Computed values

- molybdenum disilicide (110) deposited on gallium arsenide (110): r2SCAN+rVV10 (remark: this method failed a lab check: work of separation) interfacial work of separation 1.48 J/m2
- a-ZrO2 with a crystalline Ti3ScC4 metal gate, with 2 interfacial O atoms per nm²: DFT (r2SCAN) (remark: a learned potential made the glass; this method failed its lab check) EWF 3.546 eV